Simulation summary

Formula	Space group	Theory	Tuned share of exact exchange at short range [%]	Spread of the Wannier function that it's tuned on [Å²]
trigonal Mg3Nb6O11	P-3m1, trigonal	an optimally tuned hybrid (PBE-based)	12.9	4.92